Relaxed structures from a DFT study of Sc on Si's site at the Si core of the 30° Shockley partial in SiC (F-43m)

They can include metastable forms and reference structures, such as a clean host or a free molecule. Learned potentials proposed many of the starting structures, and made any amorphous part.

The defect in the dipole's cell (C288ScSi287, charge -1), relaxed in r2SCAN:
576
Lattice="16.4965 -15.1155 0.7512 15.6266 15.1155 -0.6638 0 0 12.3218" pbc="T T T"
C 9.61 7.23 -0.283
Si 20.342 5.345 -0.164
C 20.322 7.225 -0.169
Si 11.408 7.856 -0.193
Si 22.092 7.861 -0.223
C 11.432 9.743 -0.172
Si 13.274 2.824 -0.095
Si 18.619 2.829 -0.082
C 13.225 4.707 -0.146
C 18.573 4.713 -0.124
Si 15.005 5.337 -0.124
C 14.989 7.222 -0.133
Si 16.768 7.85 -0.127
C 16.775 9.736 -0.1
Si 13.222 10.375 -0.105
Si 18.55 10.362 -0.119
C 18.575 12.247 -0.067
Si 11.667 0.301 0.038
C 13.281 12.264 -0.029
Si 15.07 12.896 -0.013
C 9.974 -0.362 0.114
C 24.06 -2.847 0.228
Si 9.988 -2.251 0.229
Si 24.261 -4.69 0.342
Si 8.252 -4.814 0.369
C 8.274 -2.994 0.362
C 6.463 -5.39 0.457
Si 4.709 -2.233 0.551
Sc 26.057 -2.153 0.671
C 4.739 -0.337 0.661
Si 3.051 0.318 0.749
C 31.69 -0.321 0.853
Si 29.93 0.315 0.913
C 3.239 2.21 0.917
C 26.359 -0.078 1.039
Si 5.059 2.822 0.975
C 5.099 4.714 1.056
Si 26.528 2.892 1.156
C 26.545 4.773 1.179
Si 6.906 5.323 1.184
Si 8.712 7.889 1.224
C 7.37 -0.501 1.261
C 8.786 2.146 1.315
C 24.738 2.386 1.277
C 10.527 4.702 1.323
Si 22.995 5.391 1.294
C 22.982 7.259 1.3
Si 10.566 2.812 1.38
Si 21.274 2.844 1.402
C 15.905 4.709 1.424
C 21.236 4.729 1.368
Si 12.316 5.334 1.377
Si 17.679 5.339 1.416
C 12.309 7.22 1.362
C 17.66 7.222 1.408
Si 19.434 7.85 1.382
Si 14.094 7.853 1.405
C 14.112 9.741 1.435
C 19.433 9.731 1.403
C 23.097 -0.302 1.483
Si 19.601 0.318 1.544
C 14.181 2.193 1.468
C 19.516 2.204 1.463
Si 15.952 2.824 1.47
Si 15.895 10.371 1.451
C 15.945 12.261 1.516
Si 17.725 12.894 1.501
C 12.524 -0.325 1.616
C 17.842 -0.318 1.577
Si 9.002 0.271 1.57
Si 14.279 0.309 1.578
Si 24.741 0.567 1.618
C 14.403 -12.896 1.704
Si 16.184 -12.273 1.679
C 16.232 -10.38 1.735
Si 18.016 -9.756 1.743
Si 16.215 -4.719 1.735
C 16.164 -2.834 1.683
Si 12.607 -2.209 1.704
Si 17.933 -2.204 1.676
Si 23.279 -2.171 1.725
Si 12.69 -9.733 1.787
C 12.689 -7.851 1.801
C 18.027 -7.866 1.763
Si 14.463 -7.23 1.767
Si 19.814 -7.241 1.794
C 19.797 -5.351 1.773
C 14.441 -5.346 1.752
Si 10.886 -4.733 1.818
Si 21.584 -4.717 1.812
C 10.853 -2.851 1.781
C 21.506 -2.826 1.756
Si 7.36 -2.302 1.843
C 23.416 -7.884 1.909
Si 9.135 -7.245 1.902
C 9.123 -5.376 1.912
C 25.222 -5.309 1.935
Si 5.577 -4.763 2.012
C 5.593 -2.891 2.04
Si 27.053 -4.709 2.119
Si 5.8 0.275 2.117
C 27.195 -2.869 2.333
Si 28.914 -2.218 2.301
C 2.196 -0.325 2.283
Si 0.447 0.315 2.335
C 29.048 -0.31 2.442
Si 27.32 0.375 2.539
C 5.991 2.155 2.505
C 27.399 2.272 2.685
Si 25.661 5.391 2.741
Si 7.817 2.748 2.778
Si 23.888 2.963 2.839
C 7.815 4.665 2.761
C 23.874 4.814 2.828
Si 9.608 5.326 2.833
C 9.61 7.232 2.796
C 22.163 2.228 2.945
C 13.222 4.703 2.934
Si 20.344 5.349 2.915
C 14.991 7.221 2.947
C 20.325 7.23 2.911
Si 11.411 7.85 2.891
Si 22.095 7.869 2.857
C 11.435 9.73 2.92
Si 22.231 0.331 3.035
C 11.483 2.183 2.963
C 16.856 2.197 3.02
Si 13.267 2.818 2.987
Si 18.62 2.83 2.997
C 18.575 4.715 2.955
Si 15.004 5.335 2.957
Si 16.771 7.851 2.953
C 16.783 9.739 2.98
Si 13.227 10.374 2.981
Si 18.561 10.367 2.961
C 18.608 12.259 3.012
C 15.19 -0.321 3.123
C 20.485 -0.308 3.112
Si 11.584 0.303 3.13
Si 16.944 0.311 3.103
C 13.309 12.265 3.075
Si 15.08 12.897 3.082
C 17.064 -12.902 3.208
Si 18.858 -12.274 3.216
C 13.507 -2.839 3.243
C 18.837 -2.831 3.244
Si 15.267 -2.206 3.211
C 9.791 -0.342 3.215
Si 13.538 -12.249 3.27
C 13.575 -10.361 3.312
C 18.907 -10.382 3.284
Si 20.703 -9.76 3.336
Si 15.35 -9.743 3.285
C 15.355 -7.855 3.304
C 20.721 -7.863 3.349
Si 17.134 -7.232 3.3
C 11.783 -5.354 3.343
C 17.114 -5.345 3.284
Si 13.549 -4.722 3.293
Si 18.895 -4.718 3.297
Si 9.943 -2.218 3.314
Si 20.611 -2.194 3.255
C 10.031 -7.859 3.416
Si 11.801 -7.232 3.354
Si 22.519 -7.232 3.42
C 22.522 -5.324 3.381
Si 24.326 -4.664 3.439
C 24.347 -2.739 3.364
C 6.456 -5.372 3.538
Si 8.217 -4.734 3.456
C 8.18 -2.816 3.454
Si 4.771 -2.242 3.627
Si 26.23 -2.178 3.741
C 4.952 -0.348 3.717
Si 3.15 0.304 3.812
C 31.67 -0.32 3.943
Si 29.919 0.322 4.002
Si 24.779 0.538 3.971
C 3.264 2.2 3.991
Si 5.075 2.812 4.048
C 26.429 -0.298 4.069
C 5.106 4.711 4.128
Si 26.544 2.919 4.242
C 26.549 4.787 4.266
Si 6.908 5.323 4.26
Si 8.712 7.881 4.308
C 8.751 2.127 4.414
C 24.784 2.356 4.356
C 10.519 4.692 4.404
C 21.233 4.731 4.449
Si 22.992 5.397 4.383
C 12.309 7.212 4.443
C 22.98 7.263 4.383
C 14.183 2.192 4.545
C 19.511 2.206 4.544
Si 10.552 2.797 4.467
Si 15.954 2.824 4.548
Si 21.269 2.846 4.486
C 15.906 4.708 4.504
Si 12.314 5.325 4.459
Si 17.679 5.338 4.496
C 17.66 7.221 4.489
Si 14.096 7.847 4.485
Si 19.433 7.848 4.463
C 14.117 9.735 4.515
C 19.432 9.728 4.487
Si 15.9 10.368 4.531
C 23.196 -0.268 4.592
Si 14.282 0.308 4.639
Si 19.59 0.32 4.634
C 15.957 12.258 4.597
Si 17.734 12.895 4.577
C 12.531 -0.328 4.663
C 17.834 -0.317 4.662
C 14.405 -12.895 4.789
Si 16.185 -12.268 4.761
C 16.232 -10.376 4.816
Si 18.018 -9.749 4.824
C 18.032 -7.858 4.844
Si 14.464 -7.228 4.849
C 14.442 -5.344 4.835
Si 16.215 -4.718 4.817
C 10.853 -2.857 4.835
C 16.163 -2.833 4.767
C 21.574 -2.806 4.824
Si 12.606 -2.212 4.77
Si 17.931 -2.202 4.76
Si 23.375 -2.136 4.838
Si 8.928 0.263 4.822
Si 12.694 -9.728 4.869
C 12.691 -7.848 4.885
Si 19.822 -7.232 4.875
C 19.813 -5.339 4.852
Si 10.886 -4.736 4.884
Si 21.607 -4.7 4.894
C 23.418 -7.883 4.988
Si 9.134 -7.247 4.964
C 9.124 -5.38 4.958
C 25.223 -5.324 5.027
Si 5.574 -4.768 5.105
Si 7.338 -2.295 5.104
Si 27.034 -4.723 5.192
C 5.581 -2.9 5.153
C 27.072 -2.83 5.307
C 2.21 -0.323 5.329
Si 28.892 -2.21 5.362
Si 0.456 0.316 5.393
Si 5.722 0.293 5.37
C 29.014 -0.311 5.534
Si 27.254 0.342 5.624
C 5.958 2.179 5.604
C 7.341 -0.489 5.684
C 27.382 2.238 5.75
C 7.809 4.674 5.843
Si 25.654 5.394 5.823
Si 7.798 2.762 5.868
Si 23.898 2.909 5.905
C 23.878 4.784 5.9
Si 9.607 5.324 5.915
C 9.611 7.229 5.878
Si 22.091 7.862 5.939
C 11.5 2.184 6.04
C 22.16 2.227 6.018
C 13.227 4.702 6.014
C 18.572 4.714 6.037
Si 15.006 5.334 6.037
Si 20.341 5.346 5.997
C 14.992 7.218 6.028
C 20.322 7.226 5.992
Si 11.41 7.85 5.966
Si 16.77 7.848 6.034
C 11.431 9.742 5.987
Si 18.553 10.361 6.042
Si 22.26 0.342 6.1
C 16.852 2.196 6.102
Si 13.274 2.821 6.065
Si 18.617 2.83 6.079
C 16.779 9.733 6.061
Si 13.226 10.368 6.055
C 18.581 12.246 6.096
C 13.281 12.259 6.134
C 15.171 -0.32 6.205
C 20.501 -0.303 6.175
Si 11.667 0.3 6.198
Si 16.933 0.311 6.185
Si 15.077 12.896 6.151
C 17.069 -12.903 6.284
Si 13.531 -12.265 6.349
Si 18.863 -12.275 6.291
C 13.494 -2.835 6.323
C 18.852 -2.829 6.315
Si 15.257 -2.205 6.291
Si 20.633 -2.188 6.323
C 9.974 -0.363 6.274
C 13.569 -10.372 6.393
C 18.909 -10.383 6.359
Si 20.705 -9.765 6.413
Si 15.347 -9.748 6.366
C 15.354 -7.859 6.384
C 20.722 -7.867 6.429
Si 11.795 -7.229 6.435
Si 17.135 -7.233 6.381
C 11.773 -5.348 6.424
C 17.118 -5.345 6.363
Si 13.543 -4.72 6.373
Si 18.901 -4.716 6.375
Si 9.987 -2.252 6.39
C 10.02 -7.847 6.498
Si 22.518 -7.237 6.502
C 22.519 -5.331 6.465
Si 8.252 -4.814 6.53
Si 24.319 -4.677 6.531
C 8.274 -2.994 6.523
C 24.321 -2.757 6.47
C 6.463 -5.389 6.619
Si 4.712 -2.233 6.713
Si 26.156 -2.175 6.816
C 4.74 -0.336 6.823
Si 3.053 0.319 6.911
C 31.689 -0.322 7.015
C 26.308 -0.286 7.136
Si 29.93 0.315 7.072
C 3.241 2.211 7.078
Si 5.06 2.822 7.136
C 5.099 4.714 7.217
Si 26.524 2.892 7.313
C 26.543 4.768 7.34
Si 6.905 5.321 7.345
C 7.371 -0.502 7.422
C 24.752 2.348 7.429
Si 8.71 7.874 7.392
C 8.786 2.145 7.475
Si 10.566 2.809 7.54
C 10.527 4.698 7.482
C 21.234 4.729 7.529
Si 12.318 5.327 7.535
Si 22.993 5.388 7.455
C 12.312 7.21 7.516
C 22.981 7.258 7.462
Si 19.433 7.85 7.544
C 23.086 -0.309 7.648
C 14.18 2.192 7.63
C 19.513 2.205 7.623
Si 15.952 2.824 7.631
Si 21.272 2.844 7.563
C 15.905 4.708 7.586
Si 17.678 5.338 7.578
C 17.66 7.221 7.57
Si 14.096 7.847 7.564
C 14.115 9.735 7.592
C 19.434 9.73 7.565
Si 15.898 10.367 7.611
C 17.838 -0.318 7.735
Si 9.002 0.27 7.73
Si 14.278 0.308 7.739
Si 19.596 0.319 7.703
C 15.949 12.257 7.674
Si 17.729 12.893 7.662
Si 16.187 -12.273 7.84
C 16.161 -2.835 7.839
Si 17.93 -2.204 7.83
C 12.523 -0.325 7.777
Si 24.729 0.525 7.764
C 14.405 -12.902 7.866
C 16.231 -10.382 7.896
Si 18.017 -9.755 7.904
Si 12.688 -9.738 7.948
C 18.029 -7.864 7.924
Si 14.461 -7.232 7.927
C 14.44 -5.347 7.912
C 19.805 -5.347 7.933
Si 16.214 -4.72 7.894
C 10.852 -2.852 7.942
C 21.547 -2.822 7.904
Si 12.605 -2.21 7.864
Si 23.333 -2.163 7.927
C 12.687 -7.855 7.962
Si 19.818 -7.238 7.956
Si 10.885 -4.733 7.979
Si 21.595 -4.711 7.976
Si 7.361 -2.302 8.004
C 23.415 -7.886 8.071
Si 9.133 -7.244 8.063
C 9.122 -5.376 8.074
C 25.22 -5.333 8.108
Si 5.577 -4.762 8.174
C 5.594 -2.891 8.203
Si 27.032 -4.733 8.266
C 27.067 -2.838 8.333
Si 5.8 0.274 8.278
Si 28.888 -2.223 8.433
C 2.195 -0.326 8.443
Si 0.445 0.313 8.497
C 29.031 -0.324 8.592
Si 27.293 0.314 8.694
C 5.99 2.153 8.666
C 27.377 2.222 8.822
Si 7.817 2.745 8.938
C 7.813 4.661 8.922
Si 25.658 5.387 8.9
Si 23.89 2.943 8.997
C 23.874 4.799 8.984
Si 9.607 5.319 8.995
C 9.609 7.22 8.958
Si 11.41 7.839 9.039
Si 22.094 7.869 9.018
C 11.483 2.183 9.124
C 22.16 2.223 9.103
Si 13.267 2.818 9.148
C 13.221 4.702 9.096
C 18.574 4.714 9.117
Si 15.004 5.334 9.118
Si 20.343 5.348 9.077
C 14.99 7.22 9.109
C 20.324 7.23 9.072
Si 16.77 7.851 9.115
C 11.433 9.713 9.052
C 16.782 9.738 9.141
Si 13.219 10.366 9.133
Si 18.561 10.366 9.122
Si 22.217 0.326 9.198
C 16.855 2.196 9.182
Si 18.619 2.83 9.158
C 13.288 12.259 9.204
C 18.607 12.258 9.173
Si 15.068 12.893 9.227
C 15.188 -0.322 9.283
C 20.474 -0.312 9.267
Si 11.584 0.302 9.291
Si 16.943 0.31 9.264
C 17.063 -12.905 9.369
Si 13.528 -12.27 9.425
Si 18.857 -12.276 9.377
C 18.905 -10.385 9.445
Si 15.343 -9.752 9.446
C 17.11 -5.35 9.442
C 13.506 -2.841 9.403
C 18.826 -2.836 9.388
Si 15.266 -2.207 9.37
Si 20.598 -2.201 9.397
C 9.79 -0.342 9.376
C 13.565 -10.377 9.472
Si 20.701 -9.764 9.497
C 15.35 -7.863 9.464
C 20.717 -7.868 9.51
Si 11.799 -7.235 9.514
Si 17.13 -7.237 9.46
C 11.782 -5.356 9.503
C 22.513 -5.333 9.545
Si 13.548 -4.723 9.453
Si 18.89 -4.722 9.453
C 24.314 -2.755 9.543
Si 9.943 -2.218 9.475
C 10.028 -7.863 9.575
Si 22.514 -7.24 9.584
Si 8.217 -4.734 9.618
Si 24.315 -4.679 9.611
C 8.18 -2.816 9.616
C 6.456 -5.372 9.699
Si 4.771 -2.242 9.788
Si 26.19 -2.214 9.889
C 4.951 -0.349 9.879
Si 3.148 0.302 9.973
C 31.661 -0.324 10.099
Si 24.767 0.511 10.132
C 26.414 -0.329 10.249
Si 29.908 0.312 10.165
C 3.262 2.197 10.152
Si 5.073 2.809 10.209
C 5.103 4.705 10.289
Si 26.536 2.905 10.394
C 26.546 4.776 10.418
Si 6.905 5.317 10.421
C 24.779 2.335 10.516
Si 22.992 5.393 10.54
C 22.981 7.26 10.54
Si 8.706 7.872 10.468
C 8.751 2.126 10.575
Si 10.552 2.797 10.629
Si 21.268 2.845 10.646
C 10.518 4.691 10.567
C 21.233 4.73 10.609
Si 12.313 5.328 10.619
C 12.306 7.215 10.601
Si 14.093 7.85 10.645
Si 19.432 7.848 10.624
C 19.431 9.728 10.648
C 23.175 -0.287 10.745
C 14.183 2.193 10.707
C 19.51 2.204 10.704
Si 15.954 2.824 10.71
C 15.905 4.708 10.666
Si 17.679 5.338 10.657
C 17.659 7.221 10.651
C 14.111 9.738 10.673
Si 15.895 10.369 10.69
C 15.945 12.258 10.749
Si 17.727 12.895 10.734
C 12.531 -0.328 10.824
C 17.832 -0.32 10.822
Si 14.283 0.308 10.801
Si 19.587 0.317 10.794
C 14.398 -12.903 10.945
Si 16.18 -12.273 10.92
C 16.161 -2.836 10.925
Si 12.607 -2.213 10.932
Si 17.928 -2.206 10.914
C 16.227 -10.382 10.977
Si 18.012 -9.755 10.985
Si 12.69 -9.734 11.029
C 12.688 -7.853 11.044
C 18.024 -7.866 11.004
Si 14.461 -7.231 11.01
Si 19.812 -7.242 11.036
C 19.795 -5.351 11.011
C 14.44 -5.347 10.995
Si 10.886 -4.737 11.045
Si 16.212 -4.721 10.976
C 10.854 -2.857 10.997
C 21.503 -2.819 10.952
Si 23.29 -2.178 10.993
Si 8.928 0.263 10.983
C 23.412 -7.894 11.15
Si 9.134 -7.248 11.124
C 9.124 -5.381 11.119
Si 21.58 -4.712 11.052
C 25.213 -5.342 11.184
Si 5.573 -4.768 11.266
Si 27.039 -4.746 11.33
C 5.58 -2.901 11.315
C 27.14 -2.918 11.313
Si 7.337 -2.295 11.266
Si 28.872 -2.23 11.508
C 2.207 -0.324 11.488
Si 5.722 0.292 11.531
Si 0.451 0.312 11.552
C 29.009 -0.318 11.694
C 7.341 -0.489 11.845
Si 27.263 0.363 11.804
C 5.957 2.178 11.765
C 27.389 2.259 11.895
Si 7.798 2.762 12.03
C 7.808 4.672 12.004
Si 25.656 5.389 11.982
Si 23.894 2.913 12.066
C 23.878 4.786 12.056
Si 9.606 5.326 12.077
C 11.5 2.185 12.202
C 22.158 2.226 12.177
C 20.498 -0.306 12.336
Si 16.935 0.309 12.347
Si 22.26 0.34 12.259
C 16.853 2.195 12.263
C 17.064 -12.906 12.443
C 15.172 -0.321 12.367
Si 13.532 -12.258 12.506
Si 18.858 -12.279 12.451
C 18.903 -10.39 12.52
Si 15.346 -9.748 12.528
C 15.352 -7.86 12.545
Si 17.132 -7.236 12.541
C 17.112 -5.349 12.524
Si 13.543 -4.72 12.535
Si 18.892 -4.721 12.536
C 13.496 -2.836 12.485
C 18.836 -2.834 12.477
Si 15.26 -2.206 12.453
Si 20.609 -2.195 12.477
C 13.57 -10.368 12.553
Si 20.698 -9.774 12.573
C 20.708 -7.884 12.589
Si 11.795 -7.23 12.596
C 22.48 -5.373 12.622
C 11.774 -5.349 12.585
C 10.021 -7.849 12.657
Si 22.499 -7.257 12.661
